Calculated properties

* a-In–Ga–Zn–O with cation ratio In:Ga:Zn = 2:3:1, Ga atom (bonded to 5 O; 3.80 Å from the defect) at an O vacancy (charge +2; the missing O was bonded to 4 In; nearest metals In at 2.2 Å, In at 2.4 Å, In at 2.6 Å, Ga at 2.7 Å and In at 2.8 Å): r2SCAN (remark: not checked against measurements; a learned potential made the glass; without the cell's charged background, about 0.2 eV higher per unit of positive charge; with the core hole its sign may differ) Ga 1s binding energy shift in the initial-state approximation, relative to the Ga mean in the pristine film -0.45 eV, ΔEB(Ga 1s, initial state) with respect to the same site in the defect-free cell 0.17 eV